DFT results

| Formula | Symmetry | Functional | ΔE_f [eV per atom] |
|---|---|---|---|
| orthorhombic Rh5MnTi2 | Pbam | r2SCAN meta-GGA | -0.70 |
| rhombohedral Hf4SrS8 | R-3m | r2SCAN meta-GGA | -1.92 |
| rhombohedral Mo3LiCs2F12 | R-3m | r2SCAN+U | -2.92 |
| hexagonal Co2W | P6_3/mmc | r2SCAN meta-GGA | 0.08 |